{"compound": "unsupported 8-cation-layer (110) slab cleaved from ferroelectric o-HfO2 (Pca21)", "system": "polarization along c, HF adsorbed on both sides, 1 per side per 36 Å² surface cell", "method": "r²SCAN on r²SCAN+rVV10 geometries", "remark": "not checked against measurements; sensitive to the arrangement of H", "magnitude of the vacuum potential step across the slab [eV]": 0.00}
{"compound": "isolated slab with 8 metal-atom layers built from bulk P21/c ZrO2 in the (-101) orientation", "system": "adsorbate density 3 HCl/35 Å² on each face", "method": "r²SCAN on r²SCAN+rVV10 geometries", "remark": "not checked against measurements; sensitive to the arrangement of H", "magnitude of the vacuum potential step across the slab [eV]": 0.01}
{"compound": "isolated slab with 8 metal-atom layers built from bulk P21/c Hf0.5Zr0.5O2 in the (110) orientation", "system": "interleaved Hf and Zr planes, top and bottom surfaces each with 4 H2O adsorbed per 38 Å² cell", "method": "r²SCAN+rVV10", "remark": "not checked against measurements; some molecules are loosely bound and turn easily; sensitive to the arrangement of H", "magnitude of the vacuum potential step across the slab [eV]": 0.12, "ΔIP vs. bare film (bulk VBM reference, mean of both surfaces) [eV]": 0.60}
{"compound": "wurtzite GaN (11-20) slab model (space group P63mc, 10 cation layers, no substrate)", "system": "adsorbate density 1 NH3/29 Å² on each face", "method": "LDA on r²SCAN+rVV10 geometries", "remark": "not checked against measurements; sensitive to the arrangement of H", "magnitude of the vacuum potential step across the slab [eV]": 0.00}
{"compound": "wurtzite AlN (10-10) slab model (space group P63mc, 6 cation layers, no substrate)", "system": "(2×1) surface cell of 31 Å², 3 HF adsorbed per side", "method": "PBEsol on r²SCAN+rVV10 geometries", "remark": "not checked against measurements; some molecules are loosely bound and turn easily; sensitive to the arrangement of H", "magnitude of the vacuum potential step across the slab [eV]": 0.00}
{"compound": "(100)-cut slab of θ-Al2O3 (C2/m) with 6 cationic layers and vacuum on both sides", "system": "hkl for a 11.8 × 2.9 × 5.6 Å cell, 2×1 in-plane cell, +2 HCl per face per 33 Å²", "method": "PBEsol on r²SCAN+rVV10 geometries", "remark": "not checked against measurements; some molecules are loosely bound and turn easily; sensitive to the arrangement of H", "magnitude of the vacuum potential step across the slab [eV]": 0.00}
{"compound": "freestanding anatase (I41/amd) TiO2 (112) slab with 6 cation layers", "system": "adsorbate density 2 H2O/29 Å² on each face", "method": "HSE06 on r²SCAN+rVV10 geometries", "remark": "not checked against measurements; sensitive to the arrangement of H", "magnitude of the vacuum potential step across the slab [eV]": 0.01, "ΔIP vs. bare film (bulk VBM reference, mean of both surfaces) [eV]": -1.64}
{"compound": "a free-standing (110) film of 8 cation layers cut from cubic (fluorite, Fm-3m) CeO2", "system": "with 2 × (O replaced by NH) on each face per 42 Å² cell", "method": "r²SCAN on r²SCAN+rVV10 geometries", "remark": "not checked against measurements; sensitive to the arrangement of H", "magnitude of the vacuum potential step across the slab [eV]": 0.00}
{"compound": "a free-standing (101) film of 6 cation layers cut from rutile (P42/mnm) SnO2", "system": "with 1 NH3 taken up on each face per 27 Å² cell", "method": "PBEsol on r²SCAN+rVV10 geometries", "remark": "not checked against measurements; sensitive to the arrangement of H", "magnitude of the vacuum potential step across the slab [eV]": 0.00}